{"formula": "SnGeO₄", "sg": "Cmmm", "case": "+1.6% uniaxial strain along [100]", "xc": "PET-MAD-S 1.6+D3(BJ) (machine-learned potential)", "minimum optical phonon frequency ω_min at the Γ point (imaginary modes negative) [1/cm]": 133.5}
{"formula": "hexagonal La₂O₃", "case": "+1% uniaxial strain along [0001]", "xc": "PBE", "minimum optical phonon frequency ω_min at the Γ point (imaginary modes negative) [1/cm]": 96.22, "ε_∞ (isotropic average)": 4.742, "static refractive index n(0) averaged over directions": 2.178, "birefringence (n_e − n_o)": -0.035, "observed": "unstrained La2O3 (P-3m1): electronic permittivity 4 (from refractive index squared), refractive index 1.89 (at 2000 nm)"}